Calculated properties

Crystal; Space group; System; Method; Remark; Result
SeTaTe; P2₁/m; -; r2SCAN+rVV10; -; N(E_F) including spin-orbit coupling 0.52 per eV per atom
Cl₂Re₃S₄Tl; P1̄; -; r2SCAN+SOC; -; "valence-band spin-splitting energy 0.00 meV; VB spin-splitting coefficient α 0.00 eV Å; conduction band spin-splitting energy 0.00 meV; conduction-band spin-splitting coefficient α 0.00 eV Å"
C₁₅H₁₃Cl₄N₃Zn; Imm2; -; r2SCAN+rVV10; -; "mean atoms-in-molecules (AIM) charge on N -1.33 e; mean atoms-in-molecules (AIM) charge on H 0.18 e; mean atoms-in-molecules (AIM) charge on Zn 1.16 e; mean atoms-in-molecules (AIM) charge on C 0.22 e; mean atoms-in-molecules (AIM) charge on Cl -0.70 e"
Sr2TiS8O28; P21/c; -; r²SCAN; -; "principal EFG component V_zz at the Sr site 3.72 ×10²¹ V/m²; asymmetry parameter η of the Sr EFG tensor 0.85; Sr quadrupolar coupling magnitude 27.4 MHz; highest-frequency Sr NQR line 4.29 MHz; principal EFG component V_zz at the Ti site 3.26 ×10²¹ V/m²; asymmetry parameter η of the Ti EFG tensor 0.16"
CaCl₅K₂Na; Cmc2₁; -; r2SCAN+rVV10 shifted to the HSE06 gap; -; "direct absorption onset at α = 1 μm⁻¹ 6.49 eV; calculated absorption threshold measured from the band-gap energy 0.08 eV; direct absorption onset at α = 10 μm⁻¹ 7.29 eV; direct optical absorption coefficient α at λ = 589 nm 0.00 per μm; ideal solar cell efficiency for a 0.5 μm thick absorber with direct absorption only 0.0 %"
BiCZr₂; P6₃/mmc; -; r²SCAN; metallic, and in good metals electrons carry most of the heat; "κ_e at 300 K (Wiedemann–Franz, PBEsol) 44 W/m·K; K/G 2.36; longitudinal wave velocity 4.74 km/s; shear wave velocity 2.47 km/s; average sound speed v_avg 2.76 km/s; Debye temperature 309 K; κ_min 0.76 W/m·K"
CCsI₁₄Zr₆; Cmce; -; r2SCAN+rVV10; -; "mean atoms-in-molecules (AIM) charge on Cs 0.84 e; mean atoms-in-molecules (AIM) charge on Zr 1.67 e; mean atoms-in-molecules (AIM) charge on C -2.49 e; mean atoms-in-molecules (AIM) charge on I -0.60 e"
Co₂In₂PtSc₅; P4/mbm; -; r²SCAN; -; "shear modulus 34.8 GPa; Young's modulus 92.6 GPa; Poisson's ratio 0.33; ρ_calc 6.67 g/cc; hydrostatic bulk modulus 92.1 GPa; universal anisotropic index 1.3"
AlZn₄; I4/m; -; r²SCAN; -; Fermi-level density of states 0.28 per eV per atom
In4Se5S; C2/m; -; r2SCAN+rVV10; -; "stiffness matrix element C11 102 GPa; stiffness matrix element C12 33.5 GPa; stiffness matrix element C13 32.3 GPa; stiffness matrix element C22 115 GPa; stiffness matrix element C23 23.8 GPa; stiffness matrix element C33 62.4 GPa"
Ir₃MnTi₄; I4/mmm; -; r²SCAN; -; "real part of the dielectric function at 633 nm 17; ε_2 at 633 nm 31"
Heusler AlRu₂Ti; -; 99Ru Mössbauer spectroscopy; r²SCAN; -; "chemical isomer shift of Ru relative to ruthenium metal -0.23 mm/s; ruthenium nuclear quadrupole coupling e²Qq 0.00 mm/s"
HoHSe; P-6m2; -; r²SCAN; -; "shear modulus 71.1 GPa; Young's modulus 170 GPa; Poisson's ratio 0.19; ρ_calc 8.36 g/cc; hydrostatic bulk modulus 91.9 GPa; universal anisotropic index 0.03"
HfCoIrZn; F-43m; -; r²SCAN; -; "Zn 3d orbital occupancy per atom 9.9; occupied Zn 3d band center relative to the Fermi level -6.98 eV"
AlMo₂V₂; C2/m; -; r²SCAN; -; average volume per atom 14.6 Å³/atom
CZr₂; R3̄m; -; r²SCAN; -; "plasma energy ħω_p 3.95 eV; Fermi-surface rms average of v_F 4.48 ×10⁵ m/s; ρλ 14.7 ×10⁻¹⁶ Ω m²; min. plasma freq. 3.01 eV; maximum plasma frequency 4.35 eV; best-axis ρλ 12.2 ×10⁻¹⁶ Ω m²"
FePd3; P63/mmc; -; r²SCAN; -; "orbital-resolved DOS at E_F for Fe 3d (eV⁻¹ per Fe atom) 0.17; orbital-resolved DOS at E_F for Pd 4d (eV⁻¹ per Pd atom) 0.42"
PdSe; R3m; -; r²SCAN; -; nearest-neighbour bond length d(Pd–Se) 2.54 Å
Tl2Au4S3; Pmmn; -; r²SCAN; -; "stiffness matrix element C11 58.7 GPa; stiffness matrix element C12 17.0 GPa; stiffness matrix element C13 25.4 GPa; stiffness matrix element C22 33.5 GPa; stiffness matrix element C23 19.9 GPa; stiffness matrix element C33 38.7 GPa"
TlCe2CuS4; Cmcm; -; r²SCAN; -; "nearest-neighbour bond length d(Cu–S) 2.32 Å; nearest-neighbour bond length d(Ce–S) 2.78 Å; nearest-neighbour bond length d(Tl–S) 3.26 Å"
Cd₂MnNbO₆; C2/m; -; HSE06; -; calculated band-gap energy 2.68 eV
LiMnNpO₆; P4₂nm; -; r2SCAN shifted to the HSE06 gap; -; "long-wavelength limit of the optical refractive index n_∞ 2.58; electronic dielectric constant 6.66; refractive index n (λ = 589 nm) 2.80; Δn (long-wavelength limit) 0.091; birefringence at 589 nm 0.072; direct absorption onset at α = 1 μm⁻¹ 2.64 eV"
N₈Si₅Sr₂; Pmn2₁; -; r2SCAN shifted to the HSE06 gap; -; "long-wavelength limit of the optical refractive index n_∞ 2.02; electronic dielectric constant 4.09; refractive index n (λ = 589 nm) 2.06; Δn (long-wavelength limit) 0.021; birefringence at 589 nm 0.024; Abbe coefficient 38"
CaCl₆CsIr; P312; -; r2SCAN+rVV10; -; "nearest-neighbour bond length d(Ir–Cl) 2.36 Å; nearest-neighbour bond length d(Ca–Cl) 2.71 Å; nearest-neighbour bond length d(Cs–Cl) 3.41 Å"